First-principles data

HfO2 (space group Pca21), defect pair of a C-on-O substitution and a N-on-O substitution by HSE → net spin moment at charge +3 0 μB, net spin moment at charge +1 0 μB, net spin moment at charge 0 1 μB, net spin moment at charge -1 0 μB, net spin moment at charge -3 0 μB